CdGa12K4P4Sb6 (I-43m), temperature: 300, bands: hse06, doping: 19 by Boltzmann transport with scattering in proportion to the density of states (r2SCAN's bands fitted to HSE06's, with spin-orbit coupling) -> Seebeck coefficient with 10¹⁹ electrons per cm³ at 300 K, with scattering in proportion to the density of states -232 μV/K, Seebeck coefficient with 10¹⁹ holes per cm³ at 300 K, with scattering in proportion to the density of states 306 μV/K
STe8 (C2), temperature: 300, bands: hse06, doping: 19 by Boltzmann transport with scattering in proportion to the density of states (r2SCAN's bands fitted to HSE06's, with spin-orbit coupling) -> Seebeck coefficient with 10¹⁹ electrons per cm³ at 300 K, with scattering in proportion to the density of states -61 μV/K, Seebeck coefficient with 10¹⁹ holes per cm³ at 300 K, with scattering in proportion to the density of states 153 μV/K
ordered In0.5Al0.5Sb (I-42d), temperature: 300, bands: hse06, doping: 19 by Boltzmann transport with scattering in proportion to the density of states (r2SCAN's bands fitted to HSE06's, with spin-orbit coupling) -> Seebeck coefficient with 10¹⁹ electrons per cm³ at 300 K, with scattering in proportion to the density of states 17 μV/K, Seebeck coefficient with 10¹⁹ holes per cm³ at 300 K, with scattering in proportion to the density of states 173 μV/K
Ag3As12Ge3KSi3Sn4 (R3), temperature: 300, bands: hse06, doping: 19 by Boltzmann transport with scattering in proportion to the density of states (r2SCAN's bands fitted to HSE06's, with spin-orbit coupling) -> Seebeck coefficient with 10¹⁹ electrons per cm³ at 300 K, with scattering in proportion to the density of states -118 μV/K, Seebeck coefficient with 10¹⁹ holes per cm³ at 300 K, with scattering in proportion to the density of states 318 μV/K
AgAlHg2Te4 (Pc), temperature: 300, bands: hse06, doping: 19 by Boltzmann transport with scattering in proportion to the density of states (r2SCAN's bands fitted to HSE06's, with spin-orbit coupling) -> Seebeck coefficient with 10¹⁹ electrons per cm³ at 300 K, with scattering in proportion to the density of states -22 μV/K, Seebeck coefficient with 10¹⁹ holes per cm³ at 300 K, with scattering in proportion to the density of states 111 μV/K
In4STe2 (P2_12_12), temperature: 300, doping: 19 by scattering in proportion to the density of states in r2SCAN with spin-orbit coupling -> Seebeck coefficient with 10¹⁹ electrons per cm³ at 300 K, with scattering in proportion to the density of states -84 μV/K, Seebeck coefficient with 10¹⁹ holes per cm³ at 300 K, with scattering in proportion to the density of states 226 μV/K